Simulation summary

[PBEsol] In₂Ga₆As₃PSb₄ (Fmm2, No. 42): volume = 26.6 Å³/atom
[PBEsol] HfAl₂Ga (F222, No. 22): volume = 16.7 Å³/atom
[r2SCAN] Fe₈Sn (I4/mmm, No. 139) (remark: doubtful: it relaxed to a cell whose proportions differ from the given one's by over 8%): volume = 12.9 Å³/atom
[PET-OMat-S (machine-learned potential)] Nb8Cu (Fmmm): volume = 17.8 Å³/atom